{"compound": "gaseous GaF3(C2H4)⁻", "system": "doublet, rearranged, anion of: (ethylene)trifluorogallium", "method": "ωB97X-D3(BJ)", "zero-point energy [eV]": 1.540}
{"compound": "H_i in a-In-Ga-O (In:Ga = 1:1)", "system": "N = 180 atoms, sample 8", "method": "HSE06 (relaxed in HSE06)", "remark": "a learned potential made the glass; the activation energy is too high, to judge by measurements", "long-range migration barrier from the deepest site (charge +1) [eV]": 1.60}
{"compound": "Cu_i in amorphous WO3", "system": "q = +2, EF = Eg/2 above the VBM, average of the lowest-energy sites of all cells", "method": "r2SCAN", "remark": "not checked against measurements; a learned potential made the glass; the glass settled further in some cells", "solution energy (against bulk Cu) [eV]": -1.93, "solution energy (against a free Cu atom) [eV]": -5.83}
{"compound": "bare Ru(0001)", "system": "reaction Hf(NEtMe)4 → Hf(NEtMe)3* + NEtMe* (Hf(NEtMe)4 = tetrakis(ethylmethylamido)hafnium) at a full inhibitor layer of (dimethylamino)trimethylsilane (bound by SiMe3(NMe2) → SiC5H14N* + ½ H2; 1.9 per nm²), 1.57 nm² cell, gas at 10 Pa", "method": "transition-state theory on rev-vdW-DF2//r2SCAN+rVV10", "remark": "not checked against measurements; from a constrained structure, not a true saddle; the inhibitors move aside, over an unknown barrier; with estimated vibrations", "log10 of the rate constant of the reaction from the adsorbed state in s⁻¹ (250 °C)": -13.9}
{"compound": "F occupying the oxygen site in amorphous 1:1:2 In-Ga-Zn oxide", "system": "charge +1, as a fluoride ion, with F bonded to Ga at 1.90 Å, Ga at 2.03 Å, In at 2.49 Å", "method": "r2SCAN", "remark": "a learned potential made the glass", "highest harmonic wavenumber of the defect's atoms, with the host held [cm-1]": 473, "Bader charge of that F [e]": -0.80}
{"compound": "MoCl5(ads) → MoCl4(ads) + Cl(ads) on MoSi2(112) (tetragonal, Si termination, Mo precoverage 19.4 nm⁻²)", "system": "lateral cell area: 1.24 nm²", "method": "harmonic transition-state theory on RPBE//rev-vdW-DF2", "remark": "the surface itself rearranges; the layer rearranges into a lower form than its reference; an adsorbed state may be short-lived; it may split as it lands; the saddle has no imaginary mode on a rigid slab; may be too fast, as any rise to the separated fragments isn't counted; further bonds break past the saddle", "log10 of the forward rate constant in s⁻¹ (200 °C)": 10.4, "log10 of the forward rate constant in s⁻¹ (300 °C)": 10.8, "log10 of the forward rate constant in s⁻¹ (400 °C)": 11.1}
{"compound": "amorphous In-Ga-Zn oxide (In:Ga:Zn = 5:1:6)", "system": "In atom (neighbours O at 2.05, 2.05 and 2.14 Å; nearest metal Zn at 3.34 Å; 1.96 Å from the defect) with the most spin in its sphere at an O vacancy holding one H (charge 0; as H on metal; the missing O was bonded to 2 In and 2 Zn; nearest metals In at 2.0 Å, Zn at 2.0 Å, In at 2.2 Å, Zn at 2.7 Å and Ga at 3.6 Å)", "method": "HSE06 on r2SCAN geometries", "remark": "not checked against measurements; a learned potential made the glass; this method's Ga and In couplings were 30 to 70% too small in two measured radicals; the isotropic part lacks core polarization; this form is never the stable one in HSE06", "isotropic ¹¹⁵In hyperfine coupling [MHz]": 4842, "principal ¹¹⁵In hyperfine value (smallest in size) [MHz]": 4720, "principal ¹¹⁵In hyperfine value (middle in size) [MHz]": 4723, "principal ¹¹⁵In hyperfine value (largest in size) [MHz]": 5084}
{"compound": "isolated neutral Zn–Nb diatomic system", "system": "lowest electronic state found, head-on collision, vs. center-of-mass energy", "method": "scalar-relativistic Hartree-Fock", "remark": "not checked against measurements", "distance of closest approach (at 1 eV) [Å]": 2.330, "distance of closest approach (at 3 eV) [Å]": 2.032, "distance of closest approach (at 10 eV) [Å]": 1.683, "distance of closest approach (at 30 eV) [Å]": 1.373, "distance of closest approach (at 100 eV) [Å]": 1.067, "distance of closest approach (at 300 eV) [Å]": 0.823}
{"compound": "gaseous n-Si4H10", "system": "name: tetrasilane", "method": "r2SCAN-D4//ωB97X-D3(BJ)", "remark": "this method's mean absolute error is over its lab check's limit", "vertical ionization energy [eV]": 9.47, "adiabatic electron affinity [eV]": 0.35}
{"compound": "isolated neutral P–Tc diatomic system", "system": "pair energy minus the sum of the isolated-atom energies, lowest state found", "method": "scalar-relativistic r2SCAN", "remark": "not checked against measurements; r2SCAN's free Tc atom has a configuration that isn't the lowest in CCSD(T)", "interaction energy (1.5 Å apart) [eV]": 6.549, "interaction energy (1.6 Å apart) [eV]": 2.260, "interaction energy (1.8 Å apart) [eV]": -1.991, "interaction energy (2 Å apart) [eV]": -3.292}
{"compound": "monoclinic Ga2Ni4La3", "space_group": "C2/m, no. 12", "system": "structure optimized with r2SCAN, axes chosen so that a > c > b", "method": "r2SCAN", "mean Fermi velocity [×10⁵ m/s]": 3.02}
{"compound": "AlN(10-10), with one NH2 on each top Al and one H on each top N", "system": "reaction N-AlEt2* + NH3 → N-AlEt(NH2)* + C2H6 (co-reactant's ligand exchange; following N-H* + AlEt3 → N-AlEt2* + C2H6; the grafted Al is bonded to one N and one NH2 of the surface), 0.93 nm² cell", "method": "transition-state theory on rev-vdW-DF2//r2SCAN+rVV10", "remark": "r2SCAN+rVV10 missed its lab check on barriers; a higher saddle may lie on the way", "log10 of the rate of crossing the barrier in s⁻¹ (from the gas at 1 Torr, per free site, 100 °C)": -10.4, "log10 of the rate of crossing the barrier in s⁻¹ (from the gas at 1 Torr, per free site, 200 °C)": -7.8, "log10 of the rate of crossing the barrier in s⁻¹ (from the gas at 1 Torr, per free site, 300 °C)": -6.0, "log10 of the rate of crossing the barrier in s⁻¹ (from the gas at 1 Torr, per free site, 400 °C)": -4.7, "log10 of the rate constant of crossing the barrier in s⁻¹ (from the adsorbed state, 100 °C)": -4.7, "log10 of the rate constant of crossing the barrier in s⁻¹ (from the adsorbed state, 200 °C)": -1.2}
{"compound": "hydrogen-terminated Si(111) surface", "system": "reaction SnCl4(g) + H* → SnCl3* + HCl(g) (exchange with a surface group; the two bonds swap partners) at a surface Si atom, lateral cell size 1.15 nm²", "method": "RPBE//r2SCAN+rVV10", "remark": "not checked against measurements; other bonds change too", "reaction energy (from the separated reactants to the separated products) [eV]": 0.26, "reaction energy (from the separated reactants to the adsorbed products, before desorption) [eV]": 0.29, "desorption energy of the gaseous product [eV]": -0.04}
{"compound": "the aqueous equilibrium [Co(CH2N5)(H2O)5]⁺ + CH2N5⁻ ⇌ [Co(CH2N5)2(H2O)4] + H2O", "system": "ligand, in any protonation state: 5-aminotetrazolate", "method": "LC-ωPBE-D3(BJ)/SMD//B3LYP-D4 with no outer waters", "remark": "the same calculation in ωB97M-V/SMD missed its lab check; the method's mean absolute error on like measurements is 8.8 log units", "log10 of the binding constant at 25 °C": 5.5}
{"compound": "gas-phase dissociative ionization e⁻ + CF3C≡CF → C3F3 + F⁺ + 2 e⁻", "system": "parent molecule: tetrafluoropropyne", "method": "ωB97M-V//ωB97X-D3(BJ)", "thermochemical threshold energy at 0 K [eV]": 22.41}
{"compound": "unsupported (101) nanosheet comprising 8 cationic layers of orthorhombic Pca21-Hf0.5Zr0.5O2", "system": "polar axis [001], Hf planes alternating with Zr planes, NH-for-O substitution at a coverage of 1 per 37 Å² on each surface", "method": "HSE06 on r2SCAN+rVV10 geometries", "remark": "not checked against measurements", "energy of the crystal that it was cut from relative to the bulk monoclinic (P21/c) phase [meV per cation]": 66.5}
{"compound": "amorphous BN with sp² bonding", "system": "one Xe atom, bottleneck in one glass model, ring made of 7 B and 7 N atoms, centred 1.55 Å from the nearest unperturbed host atom, closest guest–host contact Xe–B at 2.44 Å, transition-state structure", "method": "r2SCAN+rVV10", "remark": "the glass is a bond-switching model; bonds of the glass change", "Bader charge of Xe [e]": 0.10, "largest displacement of an atom of the glass [Å]": 1.22, "strain energy of the glass [eV]": 3.00}
{"compound": "low-density a-InGaZnO4 (ρ = 5.24 g/cm³)", "system": "Ga atom (neighbours O at 1.84, 1.89, 1.97 and 2.15 Å; H at 1.65 Å; nearest metal In at 3.03 Å; 1.65 Å from the defect) at an O vacancy holding one H (charge -1; as H on metal; the missing O was bonded to 1 In, 1 Ga and 1 Zn; nearest metals Ga at 1.7 Å, Zn at 1.9 Å, Zn at 2.9 Å, In at 3.2 Å and In at 3.6 Å)", "method": "LAK ΔSCF on r2SCAN geometries", "remark": "not checked against measurements; a learned potential made the glass; it may ionize in a larger cell; metals trap two of the electrons, and in HSE06 such forms are almost never as stable as charge +1; without the cell's charged background, about 0.2 eV higher per unit of positive charge", "core-level Ga 2p binding-energy shift (relative to its element's mean in the defect-free film) [eV]": -0.10}
{"compound": "amorphous 1:3:2 indium-gallium-zinc oxide", "system": "O atom (bonded to 2 In and 1 Ga at 1.85 to 2.22 Å), undefected host, quenched structure no. 1", "method": "r2SCAN", "remark": "such values missed their lab check; a learned potential made the glass", "quadrupole coupling C_Q of ¹⁷O [MHz]": 5.20, "field-gradient asymmetry η": 0.29}
{"compound": "SiH3SiH2SiH2/IrSi(011), Si-terminated, axes b < a < c", "method": "rev-vdW-DF2", "remark": "an adsorbate has partly split; some starts fell apart, so it may be short-lived", "shortest bond from adsorbate Si to surface Ir [Å]": 2.33, "shortest bond from adsorbate Si to surface Si [Å]": 2.50, "shortest bond from adsorbate H to surface Si [Å]": 1.69, "longest Si-H bond length within the adsorbate [Å]": 1.68, "longest Si-Si bond length within the adsorbate [Å]": 2.73}
{"compound": "interstitial O atom beneath the C54-TiSi2(111) surface with Si termination", "system": "axes a < b < c, 1.5 O atoms/nm², most stable site 2.15 to 4.3 Å deep", "method": "r2SCAN+rVV10 on rescaled rev-vdW-DF2 geometries", "remark": "the same calculation in rev-vdW-DF2 missed its lab check on pure metals; the clean surface is partly reconstructed", "absorption energy (O taken from gaseous H2O minus H2, negative if exothermic) [eV]": 0.76, "energy relative to O on the surface [eV]": 1.93}
{"compound": "In2O3 in the amorphous state", "system": "O atom (bonded to 4 In at 2.09 to 2.23 Å), undefected host, quenched structure no. 3", "method": "HSE06 on r2SCAN geometries", "remark": "such values missed their lab check; a learned potential made the glass", "quadrupole coupling C_Q of ¹⁷O [MHz]": -1.75}
{"compound": "baddeleyite (ZrO2)", "system": "substitutional Hg on the Zr site (HgZr), net spin moment: 1 μB for charge +1, 0 μB for charge 0, metastable defect configuration for charge +1", "method": "HSE06", "remark": "such values missed their lab check", "relaxation energy (charge +1, from the geometry of charge 0) [eV]": 0.86, "Huang Rhys factor (charge +1, from the geometry of charge 0)": 23, "effective phonon energy (charge +1, along the +1/0 configuration coordinate) [meV]": 30, "relaxation energy (charge 0, from the geometry of charge +1) [eV]": 0.98, "Huang Rhys factor (charge 0, from the geometry of charge +1)": 27, "effective phonon energy (charge 0, along the +1/0 configuration coordinate) [meV]": 30}
{"compound": "gas-phase dissociative electron attachment e⁻ + ZrCl4(SMe2) → ZrCl4⁻ + Me2S", "method": "r2SCAN-D4//ωB97X-D3(BJ)", "remark": "not checked against measurements", "thermochemical threshold energy at 0 K [eV]": -0.77}
{"compound": "uncharged aqueous species [Zr(C2H5O2)(OH)3(H2O)]", "system": "distorted octahedral, singlet, ligand bound by 1 alcohol O and 1 alcohol OH, protonated at coordinated alcohol O; ligand, in any protonation state: ethylene glycol", "method": "B3LYP-D4/C-PCM with no outer waters", "highest harmonic wavenumber [cm-1]": 3845}
{"compound": "FeS⁺ → Fe⁺ + S in the gas phase", "method": "ωB97M-V//ωB97X-D3(BJ)", "remark": "not checked against measurements; a ground state's spin is unsure", "dissociation energy at 0 K [eV]": 2.93}
{"compound": "uncharged 180° domain wall in an NbOI2-type monolayer of NbOCl2", "system": "at +2% strain along the metal-oxygen chain axis with the other axis held, started within a pair of chains, two walls per 4 cells", "method": "r2SCAN+rVV10", "remark": "not checked against measurements; the wall may be at a saddle, and functionals differ widely", "wall energy (negative if stripes are preferred) [meV/Å]": 1.65, "wall width (from the steepest gradient between rows) [Å]": 3.0, "peak polar displacement between the walls as a share of the uniform layer's": 1}
{"compound": "amorphous 2:2:1 indium-gallium-zinc oxide", "system": "O atom (bonded to 3 In at 2.02 to 2.32 Å), undefected host, quenched structure no. 3", "method": "r2SCAN", "remark": "such values missed their lab check; a learned potential made the glass", "quadrupole coupling C_Q of ¹⁷O [MHz]": 4.48, "field-gradient asymmetry η": 0.49}
{"compound": "Ta_3 on hydroxylated α-Al2O3(0001) (15.3 bridging OH nm⁻²)", "system": "most stable configuration found, no reaction with the surface", "method": "r2SCAN+rVV10", "remark": "this method missed its lab check; rests on an intact structure that is metastable against reacting with the surface", "binding energy per atom against isolated adatoms (positive if bound) [eV]": 2.51, "energy to detach one atom as an isolated adatom [eV]": 4.17, "energy per atom relative to the bulk metal [eV]": 4.30, "binding energy per atom against free atoms (positive if bound) [eV]": 4.01}
{"compound": "the aqueous cleavage of the Ta-O bond of TaO(OH)2-OTaO(OH)2 (a cluster model of Ta2O5) by H2PO4⁻", "system": "3 further explicit waters, etchant at 1 mol/L, a path on which the metal first binds the new group", "method": "r2SCAN-D4/SMD//B3LYP-D4", "remark": "this method missed its lab check; rough, as its top isn't a saddle; the metal has fewer neighbors than in many solids, so may react far more easily than its film; the metal may hold too few waters; ωB97M-V's barriers on metals are below measured ones; forms with a further bridge, which can be much lower, were left out", "Gibbs energy barrier at 25 °C (largest rise from the reactants or any minimum reached first) [kJ/mol]": 50.3, "log10 of the Eyring rate per bond in s⁻¹ (25 °C, 1 mol/L of etchant)": 4.0}
{"compound": "Pca2₁ Hf0.5Zr0.5O2 with 3.12% Mg on cation sites, compensated by vacancies on 1.56% of O sites", "system": "coherently strained (111) film, +3% biaxial, disorder represented by one Zr16Hf15MgO63 quasirandom cell, single ferroelectric domain, 1-axis long, 3-axis parallel to the fluorite-referenced polarization", "method": "r2SCAN+rVV10", "remark": "not checked against measurements", "elastic constant C11 [GPa]": 222, "elastic constant C22 [GPa]": 360, "elastic constant C33 [GPa]": 367, "elastic constant C23 [GPa]": 104, "elastic constant C13 [GPa]": 50, "elastic constant C12 [GPa]": 72}
{"compound": "NH2⁻ + Ir(NH2)2 fragmentation channel in DEA to gaseous Ir(NH2)3", "method": "PBE0-D3(BJ)//ωB97X-D3(BJ)", "remark": "not checked against measurements; includes a large, rough spin-orbit shift", "thermochemical threshold energy at 0 K [eV]": 2.89}